Computed values

regular arsenic-arsenic bond near the interface of Al$_{2}$O$_{3}$ with the arsenic-terminated (001) face of In$_{0.5}$Ga$_{0.5}$As, 1.2 Å into the In0.5Ga0.5As from interface 1, the upper As-terminated (001) face of In0.5Ga0.5As against Al2O3, total charge 0, reaction: among the atoms of As-As + HCl, a step that breaks As-As and As-H and forms As-As and As-H
functional: r2SCAN+rVV10
remark: one path at one site in one model; a more direct path may be much lower; not checked against measurements
energy of the transition state relative to the neutral site alone and HCl in the gas: 0.48 eV

a regular Si-O bond near the interface of SiO2 on Si0.75Ge0.25(001) strained to Si, 0.8 Å into the amorphous SiO2 from interface 1, total charge 0, reaction: among the atoms of Si-O + HCl, a step that breaks Cl-H and forms Si-Cl and O-H
functional: RPBE
remark: one path at one site in one model; a more direct path may be much lower; not checked against measurements
energy of the transition state relative to the neutral site alone and HCl in the gas: 2.54 eV